First-principles data

## amorphous Te66Ge34
r2SCAN+rVV10 results
remark: a learned potential made the glass
volumetric mass density: 5.462 g/cm3
modulus of elasticity: 22.7 GPa
average coordination number Z: 2.73
mean bond distance: 2.689 Å
formation energy per atom: 0.0634 eV atom⁻¹

## amorphous Al2O3-ZrO2-MgO (molar ratio 40.8:32.4:26.8)
r2SCAN+rVV10 results
remark: a learned potential made the glass
volumetric mass density: 3.821 g/cm3
modulus of elasticity: 137 GPa
mean cationic coordination number ⟨CN⟩: 5.07
mean bond distance: 1.940 Å
formation energy per atom: -3.29 eV atom⁻¹

## amorphous Al2O3-HfO2-La2O3 (molar ratio 29:55.1:15.9)
r2SCAN+rVV10 results
remark: a learned potential made the glass
volumetric mass density: 6.621 g/cm3
modulus of elasticity: 127 GPa
mean cationic coordination number ⟨CN⟩: 5.83
mean bond distance: 2.123 Å
formation energy per atom: -3.57 eV atom⁻¹

## amorphous As17In11Se72
r2SCAN+rVV10 results
remark: a learned potential made the glass
volumetric mass density: 4.708 g/cm3
modulus of elasticity: 18.3 GPa
mean bond distance: 2.519 Å
formation energy per atom: -0.140 eV atom⁻¹

## amorphous Ni50Co28P22
r2SCAN meta-GGA results
remark: a learned potential made the glass
volumetric mass density: 8.051 g/cm3
average coordination number Z: 11.8
mean bond distance: 2.464 Å
formation energy per atom: -0.216 eV atom⁻¹

## amorphous Nb2O5-TiO2 (molar ratio 60:40)
r2SCAN+rVV10 results
remark: a learned potential made the glass
volumetric mass density: 4.186 g/cm3
modulus of elasticity: 77.4 GPa
mean cationic coordination number ⟨CN⟩: 5.56
mean bond distance: 1.946 Å
formation energy per atom: -2.94 eV atom⁻¹

## amorphous Fe66Si19B15
r2SCAN meta-GGA results
remark: a learned potential made the glass
volumetric mass density: 6.754 g/cm3
average coordination number Z: 12.0
mean bond distance: 2.479 Å
formation energy per atom: -0.0681 eV atom⁻¹

## amorphous Al0.54La0.46O1.21N0.2
r2SCAN+rVV10 results
remark: a learned potential made the glass
volumetric mass density: 4.860 g/cm3
modulus of elasticity: 94.0 GPa
mean cationic coordination number ⟨CN⟩: 5.34
mean bond distance: 2.220 Å
formation energy per atom: -3.16 eV atom⁻¹

## amorphous SiO2-Li2O (molar ratio 80.2:19.8)
r2SCAN+rVV10 results
remark: a learned potential made the glass
volumetric mass density: 2.354 g/cm3
modulus of elasticity: 70.5 GPa
mean cationic coordination number ⟨CN⟩: 3.91
mean bond distance: 1.737 Å
formation energy per atom: -2.86 eV atom⁻¹

## amorphous Al2O3-MgO-HfO2 (molar ratio 53.8:36.9:9.2)
r2SCAN+rVV10 results
remark: a learned potential made the glass
volumetric mass density: 3.627 g/cm3
modulus of elasticity: 139 GPa
mean cationic coordination number ⟨CN⟩: 4.70
mean bond distance: 1.886 Å
formation energy per atom: -3.20 eV atom⁻¹

## amorphous ZnO-MgO-Al2O3 (molar ratio 59.7:29.8:10.5)
r2SCAN+rVV10 results
remark: a learned potential made the glass
volumetric mass density: 4.330 g/cm3
modulus of elasticity: 102 GPa
mean cationic coordination number ⟨CN⟩: 4.23
mean bond distance: 1.953 Å
formation energy per atom: -2.24 eV atom⁻¹

## amorphous In69Sn16Ga15 oxide
r2SCAN+rVV10 results
remark: a learned potential made the glass
volumetric mass density: 6.674 g/cm3
modulus of elasticity: 116 GPa
mean cationic coordination number ⟨CN⟩: 5.59
mean bond distance: 2.117 Å
formation energy per atom: -1.81 eV atom⁻¹